Computed values

Calculations on tetragonal TeOF2 in P4_1 with DFT-HSE06 yield a theoretical smallest valence-to-conduction band separation at the same k-point of 5.96 eV.

Calculations on rhombohedral MnF3 (manganese fluoride) in R-3 with r²SCAN+U+rVV10 yield a theoretical smallest valence-to-conduction band separation at the same k-point of 0.86 eV.

With DFT-HSE06, we obtain for monoclinic RbK3Pt2C4 (rubidium potassium platinum carbide) in P2_1/m a theoretical smallest valence-to-conduction band separation at the same k-point of 1.82 eV.

With DFT-PBE, we obtain for tetragonal KMnBi intermetallic in P4/nmm a theoretical smallest valence-to-conduction band separation at the same k-point of 0.53 eV.